Computed values

Crystal	Case	Functional	Remark	¹⁷O quadrupole coupling C_Q (eQV_zz/h) [MHz]	η (EFG)
low-density amorphous InGaZnO4 (4.75 g/cm³)	O atom (bonded to 2 In and 1 Ga; 3.50 Å from the defect) at an O vacancy holding one H (charge +1; as H on metal; the missing O was bonded to 3 In; nearest metals In at 1.9 Å, In at 2.1 Å, In at 2.1 Å, Zn at 3.2 Å and Zn at 3.4 Å)	DFT (r2SCAN)	such values missed their lab check; a learned potential made the glass	3.40	0.42